Computed values

When YCBr (C2/m) is calculated with r2SCAN+rVV10, the sliding energy barrier is 0.96 meV/Å^2 and the energy barrier for interlayer sliding at the more resistant gap if two exist is 0.96 meV/Å^2.
When TiMoS (P4/nmm) is calculated with rev-vdW-DF2, the sliding energy barrier is 11.30 meV/Å^2 and the energy barrier for interlayer sliding at the more resistant gap if two exist is 11.30 meV/Å^2.
We ran r2SCAN+rVV10 on HfTe2 (P6_3mc) and found that its sliding energy barrier is 1.40 meV/Å^2 and its energy barrier for interlayer sliding at the more resistant gap if two exist is 1.40 meV/Å^2.
When BSe (P6_3mc) is calculated with r2SCAN+rVV10, the sliding energy barrier is 1.04 meV/Å^2 and the energy barrier for interlayer sliding at the more resistant gap if two exist is 1.04 meV/Å^2.
We ran r2SCAN+rVV10 on TiOBr2 (C2/m) and found that its sliding energy barrier is 2.83 meV/Å^2 and its energy barrier for interlayer sliding at the more resistant gap if two exist is 2.83 meV/Å^2.
When ThS2 (P63mc) is calculated with r2SCAN+D4, the sliding energy barrier is 1.99 meV/Å^2 and the energy barrier for interlayer sliding at the more resistant gap if two exist is 1.99 meV/Å^2.
When 1T-PtS2 is calculated with r2SCAN+D4, the sliding energy barrier is 3.28 meV/Å^2 and the energy barrier for interlayer sliding at the more resistant gap if two exist is 3.28 meV/Å^2.
We ran rev-vdW-DF2 on Sc2NCl2 (R-3m) and found that its sliding energy barrier is 0.85 meV/Å^2 and its energy barrier for interlayer sliding at the more resistant gap if two exist is 0.85 meV/Å^2.
When Sc2CCl2 (R-3m) is calculated with optB88-vdW, the sliding energy barrier is 1.03 meV/Å^2 and the energy barrier for interlayer sliding at the more resistant gap if two exist is 1.03 meV/Å^2.
We ran r2SCAN+rVV10 on BaCu (R-3m) and found that its sliding energy barrier is 0.82 meV/Å^2 and its energy barrier for interlayer sliding at the more resistant gap if two exist is 0.82 meV/Å^2.
When BaCaN (P-3m1) is calculated with vdW-DF3-opt2, the sliding energy barrier is 0.25 meV/Å^2 and the energy barrier for interlayer sliding at the more resistant gap if two exist is 1.50 meV/Å^2.
We ran r2SCAN+rVV10 on Tl2S (P-3m1) and found that its sliding energy barrier is 3.03 meV/Å^2 and its energy barrier for interlayer sliding at the more resistant gap if two exist is 3.03 meV/Å^2.
We ran r2SCAN+rVV10 on LaSnI (C2/m) and found that its sliding energy barrier is 1.06 meV/Å^2 and its energy barrier for interlayer sliding at the more resistant gap if two exist is 1.06 meV/Å^2.
When Sc2SiI2 (R-3m) is calculated with r2SCAN+rVV10, the sliding energy barrier is 1.16 meV/Å^2.
When TiTeSe (P3m1) is calculated with r2SCAN+D4, the sliding energy barrier is 0.78 meV/Å^2 and the energy barrier for interlayer sliding at the more resistant gap if two exist is 1.10 meV/Å^2.
We ran vdW-DF-cx on TiSe3 (P2_1/m) and found that its sliding energy barrier is 1.40 meV/Å^2 and its energy barrier for interlayer sliding at the more resistant gap if two exist is 1.40 meV/Å^2.